Compound; Case; Method; Remark; Result
one Nb atom on free-standing monolayer h-BN with a divacancy; at the transition state for passing through; r²SCAN+rVV10; -; "distance from the sheet's mid-plane 0.00 angstrom; Bader charge on the Nb atom 1.56 e; Hirshfeld spin moment of Nb 0.82 μB; total spin magnetic moment 1 μB; shortest Nb–N distance d_min 1.95 angstrom; shortest Nb–B distance d_min 2.21 angstrom"
Zn adatom on substrate-free graphene with a nanopore of four missing atoms (one C and its three nearest neighbours); at the transition state for crossing the sheet; r²SCAN+rVV10; a lower path may be missing; "distance from the sheet's mid-plane 1.24 angstrom; Bader charge on the Zn atom 0.78 e; shortest Zn–C distance d_min 1.89 angstrom; deformation energy of the sheet 2.01 eV"